Calculated properties

| Formula | Symmetry | System | Functional | Remark | Result |
|---|---|---|---|---|---|
| As8 Ga1 In7 | P2, monoclinic | Sn substituting for As (site 4 of 4), substitution level 1/16 | DFT (PBEsol) | - | a 8.587 Å; lattice constant b 6.059 Å; unit-cell edge length c 9.613 Å; mean dopant–neighbour distance over the 4 closest atoms 2.717 Å; relative change in mean atomic volume 1.346 % |
| As2 Co2 Cu1 O8 | P$\bar{1}$, triclinic | P substituting for As, substitution level 1/8 | r2SCAN meta-GGA | - | total spin magnetic moment of the cell 28 μB; largest single-site spin moment (m$_{max}$) 2.646 μB |
| V3 W1 | Fm$\bar{3}$m, cubic | neutral vanadium-on-W antisite defect, W-rich environment, 32 atoms per supercell | HSE06 hybrid DFT | doubtful: it includes the strain energy of another functional's geometry | E$_{form}$ 0.21 eV |
| (110)-oriented Cr1 Mo1 Nb1 Ta1 surface | F$\bar{4}$3m, cubic | slab thickness = 4.4 Å | r2SCAN meta-GGA | - | density of electronic states g(E) within roughly 0.2 eV on either side of the Fermi level 1.409 states/eV per atom |
| Sn2S3Se | - | Sb substituting for Se in a sheet, 1 in 6 | DFT (PBEsol) | doubtful | electron affinity 5.85 eV |
| (001)-oriented Ce1 Ru1 Sn1 surface | C2/m, monoclinic | slab thickness = 14.4 Å | r2SCAN meta-GGA | doubtful: the average over energy may be far from the value at the Fermi level itself, and can even change the other way | density of electronic states g(E) within roughly 0.2 eV on either side of the Fermi level 0.898 states/eV per atom |
| La2Au4Ga3Al | C222 | - | r2SCAN meta-GGA | - | density of electronic states g(E) within roughly 0.4 eV on either side of the Fermi level 0.460 states/eV per atom |
| Al1 Ni1 Ti2 | I4/mmm, tetragonal | - | DFT-LDA | doubtful: it includes the strain energy of another functional's geometry | formation enthalpy -0.44 eV per atom |
| YRu2Zn2C | P4/mmm | neutral H interstitial, 24-atom cell | HSE12s | - | density of electronic states g(E) within roughly 0.4 eV on either side of the Fermi level 0.327 states/eV per atom |
| Rh8Co | I4/mmm | - | r²SCAN+rVV10 | not the ground state | density of electronic states g(E) within roughly 0.2 eV on either side of the Fermi level 1.426 states/eV per atom; DOS spin polarization near E$_F$ 18.35 %; largest single-site spin moment (m$_{max}$) 2.097 μB |
| (001)-oriented Au1 In6 Pd5 surface | P2/m, monoclinic | slab thickness = 14.0 Å | r2SCAN meta-GGA | - | vacuum work function 4.51 eV |
| Ga2 La1 | Fd$\bar{3}$m, cubic | Pb substituting for Ga, 3.12% Pb doping | r2SCAN meta-GGA | - | density of electronic states g(E) within roughly 0.4 eV on either side of the Fermi level 0.488 states/eV per atom |
| zinc orthotitanate (Zn$_2$TiO$_4$) | Fd$\bar{3}$m, cubic | neutral Zn vacancy, 28 atoms per supercell | r²SCAN+rVV10 | - | total spin magnetic moment of the cell 1.999 μB; largest single-site spin moment (m$_{max}$) 0.142 μB |
| Heusler TiCo$_2$Al | Fm$\bar{3}$m, cubic | Fe substituting for Co, substitution level 1/16 | PET-OMat-S (machine-learned potential) | - | ΔE$_{sub}$ 0.19 eV |
| (001)-oriented Mg2 Pd1 Sn2 surface | I4$_1$/amd, tetragonal | slab thickness = 14.7 Å | HSE06 hybrid DFT | - | vacuum work function 4.05 eV |
| Ag1 Cu1 Ga2 Se1 Te3 | P1, triclinic | - | r2SCAN meta-GGA | - | cell volume per atom 27.5 Å^3/atom |
| (101)-oriented Ir1 Ni5 Zn4 surface | P4/mmm, tetragonal | slab thickness = 10.4 Å | DFT (PBEsol) | - | density of electronic states g(E) within roughly 0.2 eV on either side of the Fermi level 0.766 states/eV per atom |
| D019 MoCo3 | P63/mmc | Ge substituting for Co, 1 in 18 | PET-OMat-S (machine-learned potential) | - | ΔE$_{sub}$ 0.24 eV |
| MgZr2 | C2/m | (10-11) surface, 10.9 Å film | r2SCAN meta-GGA | - | density of electronic states g(E) within roughly 0.2 eV on either side of the Fermi level 0.924 states/eV per atom |
| (100)-oriented Br5 Cs2 Mo1 O1 surface | I4mm, tetragonal | slab thickness = 11.2 Å | r2SCAN meta-GGA | - | net magnetization 0.11 μB per atom |
| C4 Mo1 W3 | P$\bar{6}$m2, hexagonal | - | revTPSS | - | density of electronic states g(E) within roughly 0.4 eV on either side of the Fermi level 0.176 states/eV per atom |
| (110)-oriented Ga2 In1 Sb3 surface | Cmc2$_1$, orthorhombic | slab thickness = 13.0 Å | vdW-DF-cx | - | electron affinity 3.74 eV |
| SrMgZnGa2 | I-4m2 | - | DFT (PBEsol) | - | formation enthalpy -0.35 eV per atom |
| (100)-oriented La1 Si1 Zn1 surface | I$\bar{4}$m2, tetragonal | slab thickness = 4.2 Å | HSE06 hybrid DFT | doubtful: this k-mesh is coarse for a metal | electron affinity 2.67 eV |
| Mg1 O8 Sn3 Zn1 | Cm, monoclinic | neutral Zn-on-Sn antisite defect (site 2 of 2), relative to the pure elements, supercell of 26 atoms | HSE06 hybrid DFT | doubtful: it includes the strain energy of another functional's geometry | E$_{form}$ 5.22 eV |
| Cd4 Mg3 Se9 Zn2 | Cm, monoclinic | - | r2SCAN meta-GGA | - | formation enthalpy -1.01 eV per atom |
| Fe3 Ir1 Si4 | R3, rhombohedral | Al substituting for Si (next to 6 Fe, 1 Ir and 6 Si), substitution level 1/16 | BEEF-vdW | - | density of electronic states g(E) within roughly 0.4 eV on either side of the Fermi level 0.697 states/eV per atom; DOS spin polarization near E$_F$ -32.08 %; total spin magnetic moment of the cell 12.29 μB; largest single-site spin moment (m$_{max}$) 1.274 μB |
| In2AlNAs2 | P3m1 | (11-20) surface, 5.9 Å film | SG4 | - | ionization energy 4.79 eV |
| (11$\bar{2}$0)-oriented Al1 In1 P1 Sb1 surface | P3m1, trigonal | slab thickness = 8.5 Å | PBEsol+D3(BJ) | doubtful: it includes the strain energy of another functional's geometry | surface formation energy 0.70 J/m^2 |
| Sc3VRu4 | P4/mmm | Ta substituting for Sc (14-fold site), 1 in 12 | HSE06 hybrid DFT | doubtful | ΔE$_{sub}$ -0.64 eV |
| bismuth oxysulfide (Bi$_2$O$_2$S) | Pnnm, orthorhombic | (100) surface, slab thickness = 5.7 Å | HSE06 hybrid DFT | - | electron affinity 3.74 eV |
| RhPt2Zn | I4/mmm | (100) surface, 7.7 Å film | HSEsol | - | calculated energy band gap 0.00 eV |